Computed values

- ThMn12-type Fe12Zr (space group I4/mmm): r2SCAN mean Bader basin volume (Zr) 14.2 Å³, mean Bader basin volume (Fe) 12.7 Å³
- Zn11NiHf (space group C2/m): r2SCAN states at the Fermi level 0.27 per eV per atom
- Nb6SI9 (space group P-1): HSE06 theoretical band gap 1.05 eV
- C14H13N3OS (space group P-1): r2SCAN+rVV10 electrons per atom (filled shells, C 2p) 2.7, band centre from the valence band top (filled shells, C 2p) -5.17 eV, electrons per atom (filled shells, H 1s) 0.7, band centre from the valence band top (filled shells, H 1s) -6.19 eV, electrons per atom (filled shells, O 2p) 4.6, band centre from the valence band top (filled shells, O 2p) -3.69 eV